* BaSrZn2O2Se2 [P3m1], lanthanum substitutional on barium: DD-RSH-CAM trap level Et − Ev (+/0) 3.99 eV, trap depth Ec − Et (+/0) 0.03 eV
* wurtzite GaN [P63mc], Zn on Ga's site: hybrid DFT (HSE06) trap level Et − Ev (0/−) 0.34 eV, trap depth Ec − Et (0/−) 2.86 eV [observed: GaN (P63mc): defect level above the valence band 370 meV (for Zn, acceptor); GaN (wurtzite, P63mc): defect level above the valence band 0.34 eV (for Zn, acceptor, Ga site)]
* InSiO3 (10-10) [P-31m], terminated by 2 O, with Si beneath: DFT (r2SCAN) change in distance of the outermost O atoms from the slab midplane on relaxation 0.20 Å
* C8H11NO7 (01-1) [P-1], H-terminated, with O, half a layer of H, half a layer of H, H, NHO, H2O and H3O beneath: r²SCAN+rVV10 computed Eg,surf 1.95 eV
* tantalum niobium carbide (Ta3NbC4) [Cmmm]: DFT (r2SCAN) formation energy from the elements -0.68 eV atom⁻¹
* nickel scandium oxide (Ni2Sc2O7) [Fd-3m], interstitial hydrogen: r²SCAN with HSE06 band edges trap level Et − Ev (+/0) 1.97 eV, trap depth Ec − Et (+/0) 0.03 eV
* melilite-type Sr2CoGe2O7 (110), Sr-terminated, with 2 O beneath, from the bulk band edges: hybrid DFT (HSE06) CBM depth below vacuum 1.49 eV
* Na3BP2 [P21/c], boron-on-phosphorus antisite defect, Wyckoff position 4e at (0.45, 0.06, 0.73): hybrid DFT (HSE06) trap level Et − Ev (0/−) 1.35 eV, trap depth Ec − Et (0/−) 1.26 eV, trap level Et − Ev (−/2−) 2.00 eV, trap depth Ec − Et (−/2−) 0.61 eV